Computed values

compound & symmetry & functional & remark & ΔEf [eV per atom] \\
\hline
Ga2Al5Bi7 & R3m & r2SCAN meta-GGA & - & 0.00 \\
TaNi2Si2 & I4/mmm & r2SCAN meta-GGA & - & -0.51 \\
Y2NiZnO6 & C2/m & r2SCAN meta-GGA & doubtful: it includes the strain energy of another functional's geometry & -2.56 \\
Zn2GePbAs4 & I-42m & LAK & doubtful: it includes the strain energy of another functional's geometry & -0.18 \\
SnPS3 & R-3 & r2SCAN+rVV10 & - & -0.43 \\
Ti3Co4 & I4/mmm & r2SCAN meta-GGA & - & -0.24 \\
NdIrAs & I41md & GGA-PBEsol & - & -0.94 \\
C10H15N3O8 & P1 & DFT-LDA & doubtful: it includes the strain energy of another functional's geometry & -0.76 \\
Cr3FeS4 & I-42m & HSE06 hybrid DFT & doubtful: it includes the strain energy of another functional's geometry & -0.48 \\
HgMoF6 & P63/mmc & r2SCAN meta-GGA & - & -2.30 \\
KBrF2 & R-3m & vdW-DF-cx & - & -2.00 \\
InB3N4 & Cm & AM05 & doubtful: it includes the strain energy of another functional's geometry & -0.64 \\
ZrSc5AlAs2 & Amm2 & HSE06 hybrid DFT & - & -0.81 \\
Hf4GaO8 & F-43m & DFT-LDA & doubtful: it includes the strain energy of another functional's geometry & -3.23 \\
Ni3AgIn5 & I-4m2 & r2SCAN meta-GGA & - & -0.09 \\
V3Cr3Ge2 & R32 & OFR2 & doubtful: it includes the strain energy of another functional's geometry & -0.28 \\
TiNb3P4 & Pmm2 & DFT-LDA & doubtful: it includes the strain energy of another functional's geometry & -0.91 \\
NaBaAgHfS4 & P-42c & optB88-vdW & doubtful: it includes the strain energy of another functional's geometry & -1.67 \\
Ti2IrGe2 & P4/mbm & MACE-MPA-0 (machine-learned potential) & - & -0.64 \\
Hf2Co2Au & P4/mbm & r2SCAN meta-GGA & - & -0.34 \\
C6H9N3Te2 & P21 & DFT-LDA & doubtful: it includes the strain energy of another functional's geometry & -0.06 \\
RbMgCuTe2 & I-4m2 & PET-MAD-S 1.6 (machine-learned potential) & - & -0.89 \\
Ba4Pd & Fdd2 & r2SCAN meta-GGA & - & -0.28 \\
Hf3ZrBi2P2 & P3m1 & PET-OMat-S (machine-learned potential) & - & -0.82 \\